B4ReU (Pmmm); r2SCAN meta-GGA; average surface energy γ_avg of the Wulff particle: 1.66 J/m²; ECS flatness: 1.19; elongation of the Wulff shape: 1.06; equilibrium morphology sphericity: 0.91; formation energy E_f of 5 nm NPs: -0.139 eV atom⁻¹
(221)-oriented NPbSr3 surface (Pm-3m); r2SCAN meta-GGA (remark: perhaps lowered by a distortion); specific surface energy: 0.7 J/m²
NiCr2O4 (R-3m); r2SCAN+U (remark: the magnetic order is undecided); net magnetization: 0.0 μ_B/atom; vs measured: NiCr2O4 (spinel): saturation moment per atom 0.043 μB (4.2 K, at 7.4 kG)
RbCuSi2 (Fd-3m), (111) surface; r2SCAN meta-GGA; specific surface energy: 0.6 J/m²
NbRbTe2 (P63/mmc); r2SCAN+rVV10; modulus of rigidity (G): 28 GPa; Young's modulus (Y): 71 GPa
AlCsTe2 (C2/c); HSE06 hybrid DFT; calculated direct band gap: 2.79 eV; calculated E_g^SOC: 2.71 eV; crystal density: 4.27 g cm⁻³; energy relative to the most stable decomposition products: -93 meV per atom
(11-20)-oriented Ca3CoLiO6 surface (R-3c), on: anion; r2SCAN meta-GGA; H adsorption energy at an anion site: -2.03 eV
NiAs-type MoN; r2SCAN meta-GGA; crystal density: 9.09 g cm⁻³; cohesive energy (E_coh): 5.43 eV atom⁻¹; DOS at E_F: 0.854 per eV per atom; vs measured: MoN (hexagonal): density 9.18 g/cm³ (theoretical (full) density)
(010)-oriented AlCaFO4Sr2 surface (Ima2); r2SCAN meta-GGA; specific surface energy: 1.1 J/m²
Bi3S4SbSe3Te (Cm); vdW-DF-cx; heat of formation: -0.3 eV atom⁻¹
(01-12)-oriented Bi2Cs3Cu3O6 surface (R-3m); r2SCAN meta-GGA; specific surface energy: 0.2 J/m²
B2Na2O5Zn (P-1); r2SCAN meta-GGA; mean atomic volume: 12 A^3/atom